Simulation summary

r²SCAN+rVV10 run on Cu2ZnGeTe4 (space group I-4), Zr substituting for Zn, 1 in 4 (remark: doubtful: it includes the strain energy of another functional's geometry) finished: ΔE_sub = 0.26 eV
r²SCAN+rVV10 run on quadruple perovskite CaCu3Mn4O12 finished: highest spin magnetic moment among all atomic sites = 2.690 μ_B
hybrid DFT (HSE06) run on (010) orthorhombic VNb2TaO8 surface (space group Imm2), 3.4 Å thin film (remark: not the ground state) finished: CBM depth below vacuum = 4.78 eV
MACE-MPA-0 (machine-learned potential) run on monoclinic Mn4PAs3 (space group Pm), Fe replacing Mn (Fe_Mn) (site 2 of 4), 1 of 16 replaced finished: ΔE_sub = 0.38 eV
DFT (r2SCAN) run on (100) monoclinic Mn3Pd7 surface (space group C2/m), 20.3 Å thin film (remark: not the ground state) finished: magnetization M = 1.44 μB/atom
DFT-PBEsol run on inverse Heusler Mn2FeAl (space group F-43m), (110) surface, 6.0 Å film (remark: doubtful) finished: average nearest-neighbor distance = 2.381 angstrom, vertical distance between the film's topmost and bottommost nuclei = 4.375 angstrom, min. internuclear distance = 2.329 angstrom
DFT (r2SCAN) run on monoclinic AuCuNi3Sn2 (space group Cm) finished: formation enthalpy = 0.05 eV per atom
hybrid DFT (HSE06) run on tetragonal GaTaO4 (space group I4_1md), neutral O-site vacancy (V_O) (next to 2 Ga and 1 Ta), 48-atom simulation cell, with respect to the elemental phases finished: defect formation enthalpy ΔHf = 5.23 eV